Simulation summary

Q: What does LAK on r²SCAN geometries give for an O atom (bonded to 2 In and 2 Zn; 3.09 Å from the defect) at an O vacancy (charge +2; the missing O was bonded to 3 In and 2 Zn; nearest metals In at 2.5 Å, In at 2.5 Å, Zn at 2.5 Å, In at 2.6 Å and Zn at 2.7 Å) in amorphous In-Zn oxide (In:Zn = 1:5) (remark: such values missed their lab check; a learned potential made the glass)?
A: The C_Q (e²qQ/h) of ¹⁷O is 2.31 MHz.

Task: estimate the optB88-vdW//rev-vdW-DF2 result for an adlayer of atomic N on Si-terminated NiSi2(111) (1.15 nm² cell) (remark: not checked against measurements; the surface itself rearranges; at best metastable in rev-vdW-DF2; lies above a mixture of thinner and denser layers in rev-vdW-DF2; may be far too high, as forms that rebuild the surface were set aside).
Answer: mean energy of formation per adsorbate from N2(g) at 5.2 per nm² 0.05 eV

Task: estimate the DD-r²SCAN + one-dimensional multiphonon theory with HSE06 coupling result for germanium at the nitrogen position in wurtzite GaN (M_tot = 1 μ_B at q = 0, M_tot = 0 μ_B at q = -1) (remark: other routes probably dominate; such values missed their lab check badly, and real capture can be far faster).
Answer: electron capture cross-section σn at 300 K via direct multiphonon emission, defect charge q = 0 before capture 3.5e-23 cm²

Task: estimate the HSE06 on r²SCAN geometries result for an H atom (neighbours Zn at 1.69 Å (which has 3 O), Zn at 1.69 Å (3 O); nearest O at 2.74 and 2.88 Å) at an O vacancy holding one H (charge -1; as H on metal; the missing O was bonded to 1 Ga and 3 Zn; nearest metals Zn at 2.0 Å, Ga at 2.2 Å, Zn at 2.5 Å, Zn at 2.5 Å and Zn at 2.7 Å) in amorphous InGaZnO4 of low density (5.53 g/cm³) (remark: such values missed their lab check, which had only other elements; a learned potential made the glass; it may ionize in a larger cell; metals trap two of the electrons, and in HSE06 such forms are almost never as stable as charge +1).
Answer: C_Q(²H) 0.069 MHz and EFG tensor asymmetry 0.31

Q: What does LAK give for ScGe (space group Cmcm, orthorhombic) (r2SCAN-relaxed structure, c < a < b)?
A: The G/A (ballistic) across (001) is 0.781 ×10¹⁵ S/m², the G/A (ballistic) across (100) is 0.226 ×10¹⁵ S/m², the G/A (ballistic) across (010) is 0.320 ×10¹⁵ S/m², the G/A (ballistic) across (110) is 0.249 ×10¹⁵ S/m², the G/A (ballistic) across (101) is 0.582 ×10¹⁵ S/m² and the G/A (ballistic) across (011) is 0.734 ×10¹⁵ S/m².

Q: What does DFT-LDA give for wurtzite AlN alloyed with In at 33.3% of the cation sites ((0001)-oriented film at +3% epitaxial strain, biaxial, one Al32In16N48 special quasirandom structure, uniform switching through the hexagonal layered (h-BN-type) phase) (remark: not checked against measurements)?
A: The ΔEsw (switching barrier) is 317.9 meV per formula unit, the ΔE(reversed − initial), same dopant site occupancy is -0.1 meV per formula unit and the Ps = ΔP/2 along the c axis is 114.0 μC/cm2.

Task: estimate the CCSD(T)//ωB97X-D3(BJ) result for the gas-phase dissociative ionization e⁻ + AlH(SMe) → AlH⁺ + SMe + 2 e⁻ (remark: not checked against measurements).
Answer: thermochemical onset at 0 K 10.65 eV

Q: What does r²SCAN+rVV10 give for initially bare RuAl(110), after adsorbing 12.0 S per nm² (1.00 nm² cell) (remark: a rebuilt layer, which a real surface needn't reach; r2SCAN+rVV10's magnetism here may be an artefact)?
A: The Q_Bader (mean) of added S bound to 2 Al is -1.47 e and the mean S-Al bond distance for added S coordinated to 2 Al is 2.189 angstrom.

Q: What does HSE06 hybrid DFT give for sulfur at the oxygen position in monoclinic ZrO2 (space group P21/c, monoclinic) (O site, CN = 3 (Zr), d_avg = 2.09 Å, M = 1 μB (q = +5), 0 μB (q = +4), metastable at q = +4) (remark: it has rearranged away from the named sites; one charge is never the lowest (negative U); an unsure charge correction; such energies were too low in their lab check)?
A: The vertical luminescence energy for conduction-band electron capture, initial defect charge +5 is 3.53 eV.

Task: estimate the transition-state theory on ωB97M(2)//PBE0-D3(BJ) result for the gas-phase reaction InH2(iBu) → InH3 + Me2C=CH2 (remark: not checked against measurements).
Answer: log10 of the high-pressure-limit unimolecular rate constant k∞ in s⁻¹ at 200 °C -1.6, log10 of the high-pressure-limit unimolecular rate constant k∞ in s⁻¹ at 300 °C 1.0 and log10 of the high-pressure-limit unimolecular rate constant k∞ in s⁻¹ at 400 °C 2.8

Task: estimate the r²SCAN+rVV10 result for wurtzite AlN with 12.5% Li and 25% Hf on the cation sublattice (no applied stress, one SQS realization with cell contents Al30Hf12Li6N48).
Answer: mean in-plane Born effective charge of N (plane normal to c) -2.66 e and mean c-axis Born effective charge of N -2.97 e

Task: estimate the r²SCAN ΔSCF result for a Ga atom (with a share of the trapped electrons; neighbours O at 1.83, 1.90 and 1.91 Å; nearest metal In at 2.64 Å; 2.0 Å from the defect) at an O vacancy (charge 0; the missing O was bonded to 3 In and 1 Ga; nearest metals In at 1.3 Å, Ga at 2.0 Å, In at 2.4 Å, In at 2.5 Å and Zn at 3.1 Å) in amorphous 1:2:1 indium-gallium-zinc oxide (remark: not checked against measurements; a learned potential made the glass).
Answer: ΔBE(Ga 2p) relative to the Ga mean in the defect-free film -0.10 eV

Task: estimate the HSE06 (relaxed in HSE06) result for N_O in amorphous In-Ga-Zn-O (In:Ga:Zn = 3:1:2) (O site coordinated by one Ga (1.85 Å), two Zn (2.02, 2.05 Å) and one In (2.11 Å) in the pristine host) (remark: a learned potential made the glass; not checked against measurements, and a related check on crystals missed; one site in one model).
Answer: (0/-) charge transition level below the CBM 0.78 eV and (0/-) charge transition level above the VBM 1.44 eV

Task: estimate the r²SCAN-D4/SMD//B3LYP-D4 result for the Si etch reaction in which OH⁻(aq) accompanied by N(CH3)4⁺(aq) cleaves the Si-Si bond of the model cluster SiH2(SiH3)-SiH3 (associative mechanism, 3 additional explicit waters, preformed etchant complex at 1 mol/L) (remark: this method missed its lab check; the change with temperature is unreliable).
Answer: per-bond log10 TST rate (rate in s⁻¹) for 1 M preassociated etchant at T = 80 °C 2.7

Task: estimate the r²SCAN+rVV10 result for one H2 molecule in vitreous Si4O5N2 (saddle point at the diffusion bottleneck in one simulation cell, ring of 6 Si + 1 N + 5 O, center 2.11 Å from the nearest unperturbed host atom, closest contact d(H–O) = 2.17 Å) (remark: a learned potential made the glass).
Answer: q_Bader(molecule) 0.00 e, bond length of the molecule 0.737 angstrom, Δr_max of the host atoms 0.24 angstrom and strain energy stored in the glass 0.15 eV

Q: What does PBEsol ΔSCF on r²SCAN+rVV10 geometries give for a C atom (in C5O5W; bonded to O and W, and to 3 Rh of the surface) of the adsorbed product of the step W(CO)5* → W(CO)4* + CO* (earlier: W(CO)6 dissociates at its bond to CO) on clean Rh(111) surface (adsorbed at a surface density of 1.01 × 10¹⁴ per cm²) (remark: its lab check passed, but had no case like this; the product may have lower forms)?
A: The binding energy Eb of the carbon 1s level with respect to the Fermi energy after calibration to one experimental line is 285.43 eV.

Task: estimate the r²SCAN+rVV10 result for wurtzite AlN with substitutional Mg (8.33% of cations) and substitutional O (8.33% of anions) (no applied stress, one SQS realization with cell contents Al44Mg4N44O4).
Answer: ECN of O 3.8 and average bond length of O 1.924 angstrom

Q: What does DLPNO-CCSD(T)/CBS//B3LYP-D4 plus ωB97M-V/SMD solvation give for the H2O + InCl2(NH2)(H2O) reaction yielding NH3 + InCl2(OH)(H2O) in water (undissociated species, c = 1 mol/L, pure H2O as implicit solvent only) (remark: checked against only a few measurements)?
A: The G(products) − G(reactants) at 25 °C is 43.3 kJ mol⁻¹.

Task: estimate the rev-vdW-DF2//r²SCAN+rVV10 result for the reaction [C4H7O]* + Ru(tmm)(CO)3 → [C4H7O]Ru(tmm)(CO)2* + CO (Ru(tmm)(CO)3 = tricarbonyl(trimethylenemethane)ruthenium) at a full inhibitor layer of butanal (bound by butanal → C4H7O* + ½ H2; 5.6 per nm²), less one molecule per cell, on bare TiN(100) (1.78 nm² cell) (remark: not checked against measurements; from a constrained structure, not a true saddle).
Answer: transition-state level, with the zero of energy at the separated reactants 2.11 eV and Ea from the adsorbed state 2.43 eV

Task: estimate the transition-state theory on HSE06-D3(BJ)//r²SCAN+rVV10 result for the reaction Cl* + H* → HCl(g) (recombinative desorption) at two neighbouring top atoms (C-Cl and C-H) on otherwise H-covered 4H-SiC(000-1) (0.98 nm² cell) (remark: r2SCAN+rVV10 missed its lab check on barriers; its electronic state is in doubt; the products lie above the transition state; the saddle may be that of another motion).
Answer: log10 k (k in s⁻¹) at 1100 °C 3.1, log10 k (k in s⁻¹) at 1350 °C 5.1 and log10 k (k in s⁻¹) at 1600 °C 6.6

Task: estimate the harmonic transition-state theory on r²SCAN+rVV10//rev-vdW-DF2 result for the reaction CoCp2* → Co(Cp)* + (Cp)* on Co(0001) (remark: the same calculation in rev-vdW-DF2 missed its lab check on barriers; its magnetic state may differ from rev-vdW-DF2's; it probably has a faster way to split; the saddle is mainly another motion than the bond's breaking).
Answer: log10 k_fwd (s⁻¹) at 200 °C 4.0, log10 k_fwd (s⁻¹) at 300 °C 5.5, log10 k_fwd (s⁻¹) at 400 °C 6.5, log10 of the backward rate constant in site⁻¹ s⁻¹ at 300 °C and unit coverages -9.9 and log₁₀ of the surface reaction probability per collision from the gas phase at 300 °C -1.2

Task: estimate the scalar-relativistic ωB97M-V result for an isolated pair of neutral Mg and Se atoms (lowest electronic state found, relative to the separate atoms) (remark: not checked against measurements).
Answer: interatomic potential at 0.2 Å 7820.6 eV, interatomic potential at 0.25 Å 4916.6 eV, interatomic potential at 0.3 Å 3219.0 eV, interatomic potential at 0.35 Å 2182.0 eV, interatomic potential at 0.4 Å 1531.0 eV and interatomic potential at 0.45 Å 1111.6 eV

Task: estimate the r²SCAN+rVV10 result for the reaction O-[C4H12NSi]* + TiCl4 → O-TiCl3* + [C4H12NSi]Cl at a full inhibitor layer of bis(dimethylamino)dimethylsilane (bound by SiMe2(NMe2)2 + H* → SiC4H12N* + C2H7N; 2.1 per nm²) on amorphous SiO2 surface with an OH density of 4.1 nm⁻² (1.45 nm² supercell) (remark: one patch of a glass that a learned potential made; the slab has a lower form).
Answer: interatomic distance between the reacting silicon and chlorine atoms at the transition state 2.45 angstrom, interatomic distance between the reacting titanium and oxygen atoms at the transition state 2.22 angstrom, interatomic distance between the reacting silicon and oxygen atoms at the transition state 1.84 angstrom and interatomic distance between the reacting titanium and chlorine atoms at the transition state 2.45 angstrom

Q: What does HSE06 on r²SCAN+rVV10 geometries give for wurtzite Ga0.75Sc0.25N with Y on 4.17% of the cation sites (stress-free, one quasi-random Ga34Sc12Y2N48 cell, lowest unconstrained path found for polarization reversal in 48 formula units) (remark: not checked against measurements)?
A: The ΔEsw (switching barrier) is 79.3 meV per formula unit.